Simulation summary

Q: What does SevenNet-0 (machine-learned potential) give for a Se(F) center in FH2ORb in Pnma, no. 62 (1 in 8)?
A: The substitutional energy is 4.59 eV.

Q: What does HSE06 give for a Hf(Ba) center in rock-salt BaO in Fm-3m, no. 225 (1 in 16)?
A: The calculated largest Eg near the Fermi energy is 3.049 eV and the calculated ε(lowest unoccupied) − ε(highest occupied) is 0.000 eV.
When undoped BaO (rocksalt, Fm-3m) is measured, the band gap is 4.0 eV.

Q: What does r2SCAN+rVV10 give for Pt substituting for Ni in SrNi2F6 in P-31m (1 in 6)?
A: The net magnetic moment of the simulation cell (spin only) is 8 Bohr magnetons and the maximum spin magnetic moment on a single atom is 1.756 Bohr magnetons.

Task: estimate the PBEsol result for an As(O) center (site 2 of 2) in trirutile MgO6Ta2 (1 in 24).
Answer: net magnetic moment of the simulation cell (spin only) 1 Bohr magnetons and maximum spin magnetic moment on a single atom 0.385 Bohr magnetons

Q: What does HSE06 give for As3Ga3InP in Cm, no. 8?
A: The calculated energy gap is 1.23 eV.

Task: estimate the r2SCAN result for a Cs(K) center in Cl6K2MnNa in I4/m, no. 87 (1 in 6).
Answer: unit cell dimension a 6.952 Å, lattice parameter c 10.72 Å, mean dopant–neighbour distance over the 8 closest atoms 3.458 Å and relative change in mean atomic volume 2.033 %

Q: What does HSE06 give for CS5Y5(100) surface in C2/m, no. 12 (5.7 Å film)?
A: The N(E) within ~0.2 eV of EF is 0.194 states/eV per atom.

Task: estimate the r2SCAN result for PtPd3P in C2/m.
Answer: unit cell dimension a 7.810 Å, cell length b 7.866 Å, lattice parameter c 5.307 Å, density 11.95 g/cm^3, nearest-neighbor distance averaged over all atoms 2.388 Å and conventional unit cell angle β 111.7 °

Task: estimate the HSE06 result for a Zr(Mo)^0 center in C4MoWZr2 in P2/m, no. 10 (32-atom cell, from the pure elements) (remark: doubtful: it includes the strain energy of another functional's geometry).
Answer: defect formation energy -2.05 eV

Q: What does PBEsol+SOC give for Co2Fe3Mn(010) surface in Cmmm, no. 65 (6.0 Å film)?
A: The surface formation energy is 2.73 J m-2.

Task: estimate the PBE0 result for LaYCu2O2Te2 in P4mm.
Answer: calculated largest Eg near the Fermi energy 2.719 eV and calculated ε(lowest unoccupied) − ε(highest occupied) 2.719 eV

Task: estimate the PET-OMAD-S (machine-learned potential) result for a Zr(I)^0 center (3-fold site) in BI12Zr6 in R-3, no. 148 (38-atom cell, from the pure elements).
Answer: defect formation energy 3.92 eV